compound, case, method, "average polar distortion amplitude per anion, measured from the fluorite positions [angstrom]"
polar orthorhombic (Pca21) HfO2 with In on 6.25% of the cation sites and compensating vacancies on 1.56% of the O sites, "(001) film at +2% biaxial strain, one quasi-random Hf30In2O63 cell", r2SCAN+rVV10, 0.249
polar orthorhombic (Pca21) Hf0.75Zr0.25O2 with La on 12.5% of the cation sites and compensating vacancies on 3.12% of the O sites, "stress-free, one quasi-random Hf21Zr7La4O62 cell", r2SCAN+rVV10, 0.230